First-principles data

## 5-layer stack of BN in Ab Ca Ab Ba Ac stacking, sites lettered from the bottom, anions in capitals
optB86b-vdW results
remark: not checked against measurements
mean electrostatic potential at layer 2's atoms minus layer 1's (from the bottom): -112.5 mV
mean electrostatic potential at layer 3's atoms minus layer 2's (from the bottom): 139.7 mV
mean electrostatic potential at layer 4's atoms minus layer 3's (from the bottom): 5.9 mV
mean electrostatic potential at layer 5's atoms minus layer 4's (from the bottom): 114.6 mV

## a 4-layer stack of MoSe2 in AbA CaC AcA CbC stacking, sites lettered from the bottom, anions in capitals
rev-vdW-DF2 results
remark: not checked against measurements
mean electrostatic potential at layer 2's atoms minus layer 1's (from the bottom): 61.7 mV
mean electrostatic potential at layer 3's atoms minus layer 2's (from the bottom): 0.0 mV
mean electrostatic potential at layer 4's atoms minus layer 3's (from the bottom): -61.7 mV

## a 5-layer stack of WS2 in AbA CaC BcB AbA BaB stacking, sites lettered from the bottom, anions in capitals
DFT (LDA) results
remark: not checked against measurements
mean electrostatic potential at layer 2's atoms minus layer 1's (from the bottom): 91.1 mV
mean electrostatic potential at layer 3's atoms minus layer 2's (from the bottom): 78.8 mV
mean electrostatic potential at layer 4's atoms minus layer 3's (from the bottom): 77.9 mV
mean electrostatic potential at layer 5's atoms minus layer 4's (from the bottom): -12.2 mV

## 4L MoS2 (AbA/BcB/CbC/BcB), sites lettered from the bottom, anions in capitals
rev-vdW-DF2 results
remark: not checked against measurements
mean electrostatic potential at layer 2's atoms minus layer 1's (from the bottom): -53.0 mV
mean electrostatic potential at layer 3's atoms minus layer 2's (from the bottom): -1.5 mV
mean electrostatic potential at layer 4's atoms minus layer 3's (from the bottom): -8.7 mV

## 3-layer stack of H-MoTe2 in AbA BcB AbA stacking, sites lettered from the bottom, anions in capitals
rev-vdW-DF2 with spin-orbit coupling results
remark: not checked against measurements
mean electrostatic potential at layer 2's atoms minus layer 1's (from the bottom): -45.1 mV
mean electrostatic potential at layer 3's atoms minus layer 2's (from the bottom): 45.1 mV

## 5-layer stack of WSe2 in AbA BcB CaC AcA CaC stacking, sites lettered from the bottom, anions in capitals
optB86b-vdW results
remark: not checked against measurements
mean electrostatic potential at layer 2's atoms minus layer 1's (from the bottom): -41.1 mV
mean electrostatic potential at layer 3's atoms minus layer 2's (from the bottom): -50.0 mV
mean electrostatic potential at layer 4's atoms minus layer 3's (from the bottom): -1.1 mV
mean electrostatic potential at layer 5's atoms minus layer 4's (from the bottom): -8.9 mV

## a 4-layer stack of InSe in AbbA BaaB AbbA BaaB stacking, sites lettered from the bottom, anions in capitals
optB86b-vdW results
remark: not checked against measurements
mean electrostatic potential at layer 2's atoms minus layer 1's (from the bottom): 17.8 mV
mean electrostatic potential at layer 3's atoms minus layer 2's (from the bottom): 0.0 mV
mean electrostatic potential at layer 4's atoms minus layer 3's (from the bottom): -17.8 mV

## a 3-layer stack of GaSe in AbbA BccB CaaC stacking, sites lettered from the bottom, anions in capitals
rev-vdW-DF2 with spin-orbit coupling results
remark: not checked against measurements
mean electrostatic potential at layer 2's atoms minus layer 1's (from the bottom): -14.1 mV
mean electrostatic potential at layer 3's atoms minus layer 2's (from the bottom): -34.9 mV

## a stack of α-In2Se3-type In2S3 (fourfold side up), α-In2Se3-type In2S3 (fourfold side up) and α-In2Se3-type In2S3 (fourfold side down) (bottom to top) in AcBbA BaCcB CaAbC stacking, sites lettered from the bottom, anions in capitals
rev-vdW-DF2 results
remark: not checked against measurements; rough, as the gap is nearly or fully closed
mean electrostatic potential at layer 2's atoms minus layer 1's (from the bottom): 1143.8 mV
mean electrostatic potential at layer 3's atoms minus layer 2's (from the bottom): -115.6 mV